Simulation summary

ordered Cd<sub>0.5</sub>Zn<sub>0.5</sub>Te (space group Cm); GW (G0W0 from r2SCAN); theoretical energy gap: 2.09 eV
Ba<sub>3</sub>RhZn<sub>2</sub> intermetallic (space group Pnma); r2SCAN; theoretical energy gap: 0.00 eV